| Crystal | Space group | Method | Volume [Å³ per atom] |
|---|---|---|---|
| Sr3Au3Sb4 | I-43d | GGA-PBE | 28.4 |
| orthorhombic NdPt₃Si₂ | Imma | GGA-PBEsol | 17.0 |
| RbNaTl2Te4 | I422 | r2SCAN+rVV10 | 33.9 |
| rhombohedral VTcF₆ | R3̄ | r2SCAN+U | 13.4 |
| orthorhombic K₂ZnTe₂ | Imm2 | r2SCAN meta-GGA | 36.8 |
| cubic Na₂Ba₂(O₂)₃ | I2₁3 | r2SCAN meta-GGA | 15.2 |
| KCu2F6 | Ima2 | r2SCAN meta-GGA | 14.4 |
| orthorhombic BaSbBr | Pnma | vdW-DF3-opt2 | 34.7 |